{"compound": "Sr2Pt6SnSi", "space_group": "C2/m", "method": "DFT-r2SCAN", "mean Bader atomic volume of strontium [Å³]": 19.0, "mean Bader atomic volume of platinum [Å³]": 24.7, "mean Bader atomic volume of tin [Å³]": 19.8, "mean Bader atomic volume of silicon [Å³]": 9.9}
{"compound": "monoclinic Li4PdGeO6", "space_group": "C2, No. 5", "method": "DFT-r2SCAN", "mean Bader atomic volume of lithium [Å³]": 2.9, "mean Bader atomic volume of palladium [Å³]": 10.6, "mean Bader atomic volume of germanium [Å³]": 6.1, "mean Bader atomic volume of oxygen [Å³]": 12.7}
{"compound": "Ba2SnIr3O12", "space_group": "C2", "method": "DFT-r2SCAN", "mean Bader atomic volume of barium [Å³]": 28.0, "mean Bader atomic volume of tin [Å³]": 10.2, "mean Bader atomic volume of iridium [Å³]": 11.0, "mean Bader atomic volume of oxygen [Å³]": 13.3}
{"compound": "Na3Fe3(PO4)4", "space_group": "C2/c", "method": "r²SCAN+U", "mean Bader atomic volume of sodium [Å³]": 9.4, "mean Bader atomic volume of iron [Å³]": 7.6, "mean Bader atomic volume of phosphorus [Å³]": 2.8, "mean Bader atomic volume of oxygen [Å³]": 15.7}
{"compound": "tetragonal NiPd4Cu4", "space_group": "I4/mmm, No. 139", "method": "DFT-r2SCAN", "mean Bader atomic volume of nickel [Å³]": 11.1, "mean Bader atomic volume of palladium [Å³]": 15.4, "mean Bader atomic volume of copper [Å³]": 11.1}
{"compound": "L11 NiCu", "method": "DFT-r2SCAN", "mean Bader atomic volume of nickel [Å³]": 11.1, "mean Bader atomic volume of copper [Å³]": 10.7}
{"compound": "triclinic C8H8Ag2N6O11Zn", "space_group": "P-1, No. 2", "method": "r²SCAN+rVV10", "mean Bader atomic volume of silver [Å³]": 22.3, "mean Bader atomic volume of zinc [Å³]": 9.0, "mean Bader atomic volume of carbon [Å³]": 6.2, "mean Bader atomic volume of oxygen [Å³]": 16.1, "mean Bader atomic volume of nitrogen [Å³]": 11.2, "mean Bader atomic volume of hydrogen [Å³]": 1.5}
{"compound": "monoclinic Cs2CuPuI6", "space_group": "C2/m, No. 12", "method": "r²SCAN+U", "mean Bader atomic volume of cesium [Å³]": 43.7, "mean Bader atomic volume of copper [Å³]": 17.7, "mean Bader atomic volume of plutonium [Å³]": 22.5, "mean Bader atomic volume of iodine [Å³]": 52.8}
{"compound": "orthorhombic Sn(PO4)F", "space_group": "Pnma, No. 62", "method": "DFT-r2SCAN", "mean Bader atomic volume of tin [Å³]": 9.4, "mean Bader atomic volume of phosphorus [Å³]": 2.7, "mean Bader atomic volume of oxygen [Å³]": 15.8, "mean Bader atomic volume of fluorine [Å³]": 14.3}
{"compound": "monoclinic Sr2Cu2S3", "space_group": "C2/m, No. 12", "method": "DFT-r2SCAN", "mean Bader atomic volume of strontium [Å³]": 18.4, "mean Bader atomic volume of copper [Å³]": 16.7, "mean Bader atomic volume of sulfur [Å³]": 28.9}
{"compound": "NaThO(AsO4)", "space_group": "C2/c", "method": "DFT-r2SCAN", "mean Bader atomic volume of sodium [Å³]": 10.3, "mean Bader atomic volume of thorium [Å³]": 18.7, "mean Bader atomic volume of arsenic [Å³]": 8.1, "mean Bader atomic volume of oxygen [Å³]": 19.5}
{"compound": "orthorhombic Sr2MnGaO5", "space_group": "Ima2, No. 46", "method": "r²SCAN+U", "mean Bader atomic volume of strontium [Å³]": 15.8, "mean Bader atomic volume of manganese [Å³]": 8.1, "mean Bader atomic volume of gallium [Å³]": 9.7, "mean Bader atomic volume of oxygen [Å³]": 14.2}
{"compound": "tetragonal CsGe", "space_group": "I4_1/acd, No. 142", "method": "DFT-r2SCAN", "mean Bader atomic volume of cesium [Å³]": 40.7, "mean Bader atomic volume of germanium [Å³]": 37.4}
{"compound": "orthorhombic SrCaMn2O6", "space_group": "Cmmm, No. 65", "method": "r²SCAN+U", "mean Bader atomic volume of strontium [Å³]": 14.2, "mean Bader atomic volume of calcium [Å³]": 11.4, "mean Bader atomic volume of manganese [Å³]": 6.5, "mean Bader atomic volume of oxygen [Å³]": 11.4}
{"compound": "tetragonal Pd5Ag2Sn", "space_group": "I4/mmm, No. 139", "method": "DFT-r2SCAN", "mean Bader atomic volume of palladium [Å³]": 16.2, "mean Bader atomic volume of silver [Å³]": 15.9, "mean Bader atomic volume of tin [Å³]": 15.2}
{"compound": "Rb3BaZn2F9", "space_group": "P-3m1", "method": "DFT-r2SCAN", "mean Bader atomic volume of rubidium [Å³]": 24.9, "mean Bader atomic volume of barium [Å³]": 24.8, "mean Bader atomic volume of zinc [Å³]": 8.7, "mean Bader atomic volume of fluorine [Å³]": 15.3}
{"compound": "Fr2NiPo2", "space_group": "Immm", "method": "r²SCAN+rVV10", "mean Bader atomic volume of francium [Å³]": 44.0, "mean Bader atomic volume of nickel [Å³]": 20.0, "mean Bader atomic volume of polonium [Å³]": 46.6}
{"compound": "Ti4AlC2Bi", "space_group": "P-6m2", "method": "DFT-r2SCAN", "mean Bader atomic volume of titanium [Å³]": 10.2, "mean Bader atomic volume of aluminum [Å³]": 23.7, "mean Bader atomic volume of carbon [Å³]": 14.0, "mean Bader atomic volume of bismuth [Å³]": 26.7}
{"compound": "orthorhombic Ba6AgZn5", "space_group": "Cmmm, No. 65", "method": "DFT-r2SCAN", "mean Bader atomic volume of barium [Å³]": 31.2, "mean Bader atomic volume of silver [Å³]": 38.7, "mean Bader atomic volume of zinc [Å³]": 36.4}
{"compound": "monoclinic Rb2ScF5", "space_group": "C2/m, No. 12", "method": "DFT-r2SCAN", "mean Bader atomic volume of rubidium [Å³]": 24.8, "mean Bader atomic volume of scandium [Å³]": 8.1, "mean Bader atomic volume of fluorine [Å³]": 16.0}
{"compound": "monoclinic Sr3La4O9", "space_group": "Cc, No. 9", "method": "DFT-r2SCAN", "mean Bader atomic volume of strontium [Å³]": 16.6, "mean Bader atomic volume of lanthanum [Å³]": 18.6, "mean Bader atomic volume of oxygen [Å³]": 15.2}
{"compound": "monoclinic palladium diselenide (PdSe2)", "space_group": "C2/m, No. 12", "method": "DFT-r2SCAN", "mean Bader atomic volume of palladium [Å³]": 16.9, "mean Bader atomic volume of selenium [Å³]": 22.5}
{"compound": "rhombohedral NiMn2V3(PO4)6", "space_group": "R3, No. 146", "method": "r²SCAN+U", "mean Bader atomic volume of nickel [Å³]": 8.5, "mean Bader atomic volume of manganese [Å³]": 11.4, "mean Bader atomic volume of vanadium [Å³]": 6.8, "mean Bader atomic volume of phosphorus [Å³]": 2.8, "mean Bader atomic volume of oxygen [Å³]": 15.1}
{"compound": "rhombohedral MgPt(BO3)2", "space_group": "R-3, No. 148", "method": "DFT-r2SCAN", "mean Bader atomic volume of magnesium [Å³]": 4.7, "mean Bader atomic volume of platinum [Å³]": 12.0, "mean Bader atomic volume of boron [Å³]": 1.5, "mean Bader atomic volume of oxygen [Å³]": 12.1}